B6N5P (Cm), +0.8% biaxial strain in the (001) plane; rev-vdW-DF2; average in-plane normal stress (+ tensile, − compressive): 4.031 GPa
Pt₂Cu₃ (R3̄m, rhombohedral), +2% biaxial strain in the (11-20) plane; PBE (remark: doubtful); average in-plane normal stress (+ tensile, − compressive): 6.106 GPa
Bi2RuFeO6 (R3), +3% biaxial strain in the (0001) plane; MACE-MPA-0 (machine-learned potential); average in-plane normal stress (+ tensile, − compressive): 4.252 GPa
VMoO₅ (vanadyl molybdate) (P4/n, tetragonal), -2.4% biaxial strain in the (001) plane; LDA (remark: doubtful: it relaxed to a cell whose proportions differ from the given one's by over 8%); average in-plane normal stress (+ tensile, − compressive): -1.483 GPa